Simulation summary

At the r²SCAN+rVV10 level, Lu₂CI₂ in P3m1, no. 156 shows a theoretical density of 8.14 g/cm³, an energy relative to competing phases of 60 meV per atom and a cohesive energy of 5.07 eV/atom.
At the DFT-r2SCAN level, CsAgCl₂ in Pmmm, no. 47 shows an enthalpy of formation of -1.42 eV/atom.
At the DFT-PBEsol level, alpha-ThSi2-type LaSi2 in I41/amd shows an ω_ln of 19.6 meV, a clean-limit London penetration depth of 46 nm, an intrinsic coherence length ξ_0 of 260 nm, a superconducting gap anisotropy on the Fermi surface of 20 % and a λ × mean-squared phonon energy of 392 meV².
At the DFT-PBE level, HfRe₂BC in Cmcm, no. 63 shows an enthalpy of formation of -0.32 eV/atom.
According to DFT-r2SCAN, MnCoIr₂Si₂ in P2₁/m, no. 11 has a theoretical density of 11.37 g/cm³, a cohesive energy of 5.82 eV/atom and a N(E_F) of 0.339 per eV per atom.
At the r²SCAN+U level, MgMnP₂O₆ in P312, no. 149 shows a mean atomic volume of 11.8 A^3/atom.
At the r²SCAN+U level, MnTiCl₄ in Imma, no. 74 shows a theoretical energy gap of 1.92 eV.
According to DFT-PBEsol, AgCo₈S₈ in Fm-3m, no. 225 has a magnetic moment of 0.00 μB/atom.
At the DFT-r2SCAN level, RhCdH in P4/mmm shows a bulk elastic modulus of 136 GPa.
At the diffusion Monte Carlo on cohesion (with LDA's fixed nodes) level, Y₄C₃ in I-43d, no. 220 shows a cohesive energy E_coh from diffusion quantum Monte Carlo of 6.03 eV/atom.
According to r²SCAN+rVV10, MgZnB₂O₅ in P-1, no. 2 has a theoretical density of 3.74 g/cm³, an energy relative to competing phases of 24 meV per atom and a cohesive energy of 5.92 eV/atom.
At the DFT-HSE06 level, CsMo3O8 in P-3m1 shows a theoretical E_g^dir of 2.03 eV.
According to DFT-r2SCAN, NaCr₄O₂N₃ in R-3m, no. 166 has a theoretical density of 5.40 g/cm³, an energy relative to competing phases of 11 meV per atom and a cohesive energy of 4.93 eV/atom.
At the DFT-PBE level, Mn₃NiP₄ in Pm, no. 6 shows a magnetic moment of 0.00 μB/atom.
According to DFT-HSE06, AgBiI4 in P2/m has a mean atomic volume of 42.8 A^3/atom.
According to DFT-r2SCAN, Heusler Ni₂MnSb in Fm-3m, no. 225 has an enthalpy of formation of -0.19 eV/atom.